First-principles data

crystal; system; functional; remark; log10 of the net rate per site in s⁻¹, ignoring competing reactions (150 °C); log10 of the net rate per site in s⁻¹, ignoring competing reactions (250 °C); log10 of the net rate per site in s⁻¹, ignoring competing reactions (350 °C); log10 of the net rate per site in s⁻¹, ignoring competing reactions (450 °C)
amorphous SiO2 surface bearing 4.1 OH groups per nm²; "reaction C8H11O2Si* + H2 → C8H12O2Si + H* at a full inhibitor layer of trimethoxy(phenyl)silane (bound by SiPh(OMe)3 + H* → SiC8H11O2* + CH4O; 2.1 per nm²), 1.45 nm² cell, gas at 10 Pa"; transition-state theory on rev-vdW-DF2//r2SCAN+rVV10; "r2SCAN+rVV10 missed its lab check on layers' densities and losses; one patch of a glass that a learned potential made; the slab has a lower form"; -27.9; -22.1; -18.2; -15.4